Crystal & Symmetry & Case & Method & Remark & Result & experiment \\
\hline
MgCd$_{2}$Te$_{3}$ & P2$_{1}$ & - & HSE06 & - & calculated widest gap near the Fermi level 2.088 eV; calculated gap between filled and empty levels 2.088 eV & - \\
Mg2HgZnSe4 & I-42m & Cu substituting for Mg, 1 in 8 & PBEsol & - & calculated widest gap near the Fermi level 0.783 eV; calculated gap between filled and empty levels 0.000 eV & - \\
SnGeTe$_{2}$ & C2 & - & HSE06 & - & calculated widest gap near the Fermi level 0.425 eV; calculated gap between filled and empty levels 0.425 eV & - \\
Sc4H11F & Cm & neutral Sc vacancy (next to 11 H), 32-atom cell & HSE06 & - & calculated widest gap near the Fermi level 0.504 eV; calculated gap between filled and empty levels 0.000 eV & - \\
MgMnBi$_{2}$S$_{4}$Br$_{2}$ & C2/m & - & HSE06 & not the ground state & calculated widest gap near the Fermi level 2.348 eV; calculated gap between filled and empty levels 2.348 eV; largest spin moment on one atom 4.550 μB & - \\
SiO$_{2}$ & Cc & - & r²SCAN & - & calculated widest gap near the Fermi level 6.333 eV; calculated gap between filled and empty levels 6.333 eV & SiO2 (phase not stated): band gap 9.0 eV (300 K) \\
InGa$_{4}$Al$_{3}$Se$_{8}$ & P3m1 & point defect Ge$_{Al}$ (site 1 of 3), 1 in 12 & HISS & doubtful & calculated widest gap near the Fermi level 0.395 eV; net spin moment of the cell 0.500 μB; largest spin moment on one atom 0.103 μB & - \\
CdCN$_{2}$ & R$\bar{3}$m & point defect Mn$_{Cd}$, 25% Mn & DSH & doubtful: the k-points may have missed a band edge, or a crossing of bands & calculated widest gap near the Fermi level 4.279 eV; calculated gap between filled and empty levels 4.279 eV & - \\